First-principles data

r²SCAN+rVV10 gives rock-salt KF (100) on cubic LaN (100) a W_sep of 0.819 J m⁻², a smallest cross-interface atomic separation of 2.73 Å and a dipole potential step across the interface of -1.41 eV. r²SCAN+rVV10 gives P63/mmc Nd(0001) on Pna21 BeSiN2(100) a smallest cross-interface atomic separation of 2.38 Å and a dipole potential step across the interface of -0.673 eV. r²SCAN+rVV10 with HSE06 band edges gives the trigonal Si3N4 (10-10)/cubic Cu3VS4 (110) interface a valence band discontinuity ΔEv (positive if higher in Si3N4) of -0.0918 eV and a conduction band discontinuity ΔEc (positive if higher in Si3N4) of 4.05 eV. r²SCAN+rVV10 gives fcc Al (100) on rhombohedral In6WO12 (11-20), coincidence cell 2 (remark: this method failed a lab check: work of separation) a W_sep of 2.08 J m⁻². r²SCAN+rVV10 predicts that cubic Si (110) on orthorhombic CaZrO3 (010) has a W_sep of 1.55 J m⁻², a smallest cross-interface atomic separation of 1.72 Å and a dipole potential step across the interface of 2.34 eV. r²SCAN+rVV10 predicts that Ca (001) in contact with Mo2C (110) has a W_sep of 2.37 J m⁻², a Wad (capped at 2γ_metal) of 1.10 J m⁻², a contact angle of 0 degrees and an interface distance d_int of 1.84 Å. HSE06 with r²SCAN's spin-orbit shift gives monolayer PtSTe stacked on monolayer ZrSSe (remark: unreliable, as it has next to no gap) a computed Eg(ZrSSe) of 1.38 eV and a computed Eg(PtSTe) of 1.23 eV. r²SCAN+rVV10 predicts that Ag(111) on Y2Si2O7(110) (thortveitite structure) has an interface distance d_int of 2.39 Å. r²SCAN+rVV10 with HSE06 band edges gives the chalcopyrite AgAlTe2 (110)/tetragonal LaCuOS (101) interface a valence band discontinuity ΔEv (positive if higher in AgAlTe2) of 0.558 eV and a conduction band discontinuity ΔEc (positive if higher in AgAlTe2) of -0.336 eV. DFT-r2SCAN gives Ni3Sn (space group #194) a magnetic moment per atom of 0.00 μB/atom. r²SCAN+rVV10 predicts that Fm-3m CeO2(111) on P-3m1 Ge2Sb2Te5(0001) has a W_sep of 0.309 J m⁻², a smallest cross-interface atomic separation of 3.20 Å and a dipole potential step across the interface of 0.0554 eV. r²SCAN+rVV10 with HSE06 band edges predicts that ferroelectric orthorhombic ZrO2 (110) contacted by hexagonal NbSe2 (0001) (remark: this method failed a lab check: a barrier's change between two metals on one substrate) has a Schottky barrier height for electrons of 4.05 eV and a Schottky barrier height for holes of 1.46 eV. r²SCAN+rVV10 gives Fm-3m NiSi2(110) on F-43m BeSe(110) a smallest cross-interface atomic separation of 2.49 Å and a dipole potential step across the interface of 0.0528 eV. r²SCAN+rVV10 predicts that InSe (0001) (P63/mmc) on trigonal Ge2As2Te5 (0001) has a W_sep of 0.290 J m⁻², a smallest cross-interface atomic separation of 3.90 Å and a dipole potential step across the interface of 0.145 eV. r²SCAN+rVV10 gives orthorhombic AlInN2 (100) [wurtzite (11-20)] on tetragonal CsAgO (110) a W_sep of 0.855 J m⁻², a smallest cross-interface atomic separation of 2.11 Å and a dipole potential step across the interface of 2.90 eV. r²SCAN+rVV10 gives cubic LuPd (100) on bcc Ra (100), coincidence cell 3 a W_sep of 1.53 J m⁻², a smallest cross-interface atomic separation of 2.98 Å and a CPD of 2.20 eV. HSE06 + spin-orbit coupling predicts that AlN/InxGa1−xN (x = 0.0625), strained to GaN (0001) (remark: this method failed a lab check: barrier for holes) has a valence band discontinuity ΔEv (positive if higher in AlN) of -0.576 eV. r²SCAN+rVV10 with HSE06 band edges gives the rhombohedral RbYS2 (10-14)/β-FeSi2 (201) interface a valence band discontinuity ΔEv (positive if higher in RbYS2) of -1.69 eV and a conduction band discontinuity ΔEc (positive if higher in RbYS2) of -0.0897 eV. r²SCAN+rVV10 with HSE06 band edges predicts that cubic Cs2PbCl6 (100) contacted by C15 ScNi2 (100) (remark: this method failed a lab check: a barrier's change between two metals on one substrate) has a Schottky barrier height for electrons of 0.599 eV and a Schottky barrier height for holes of 1.82 eV. r²SCAN+rVV10 predicts that hexagonal In2Se3 (10-10) on cubic Li2S (111) has a W_sep of 0.386 J m⁻², a smallest cross-interface atomic separation of 2.51 Å and a dipole potential step across the interface of 2.00 eV. r²SCAN+rVV10 predicts that rhombohedral Pt3Te4 (0001) on fcc Cu (100), coincidence cell 3 has a W_sep of 1.52 J m⁻², a smallest cross-interface atomic separation of 2.50 Å and a CPD of 0.141 eV. r²SCAN+rVV10 with HSE06 band edges predicts that P21/c La2Si2O7(011) on P21/c TaON(100) has a valence band discontinuity ΔEv (positive if higher in La2Si2O7) of 0.271 eV and a conduction band discontinuity ΔEc (positive if higher in La2Si2O7) of 4.14 eV. r²SCAN+rVV10 with HSE06 band edges predicts that the cubic PtP2 (100)/cubic GaAs (100) interface has a valence band discontinuity ΔEv (positive if higher in PtP2) of -0.0381 eV and a conduction band discontinuity ΔEc (positive if higher in PtP2) of 0.413 eV. r²SCAN+rVV10 with HSE06 band edges gives tetragonal Cu2CdSiTe4 (001) contacted by fcc Al (100) (remark: this method failed a lab check: a barrier's change between two metals on one substrate) a Schottky barrier height for electrons of 0.481 eV and a Schottky barrier height for holes of 0.658 eV.